| crystal | symmetry | functional | Raman shift Δν̃ of the most intense peak [cm⁻¹] | percent of the area under the Raman spectrum due to the strongest band | Raman scattering efficiency S of the strongest mode [×10⁻⁹ per cm per sr] | sum of the scattering efficiencies of all Raman lines [×10⁻⁹ per cm per sr] | average electronic permittivity εel |
|---|---|---|---|---|---|---|---|
| cubic Y3Sc2Al3O12 | Ia-3d | r2SCAN meta-GGA | 361 | 27 | 32 | 120 | 3.66 |
| hexagonal Sm2OSeF2 | P6_3/m | r2SCAN meta-GGA | 155 | 20 | 74 | 370 | 4.45 |
| tetragonal AgCuAl2Se4 | I-42m | r2SCAN meta-GGA | 195 | 62 | 2000 | 3200 | 6.61 |
| tetragonal ZnInAlSe4 | I-4 | r2SCAN+rVV10 and r2SCAN | 140 | 58 | 3300 | 5700 | 6.34 |